PBEsol predicts that the (112̄0) surface of HgAsP (No. 160) (3.5 Å thick film) has a work function of 4.4 eV.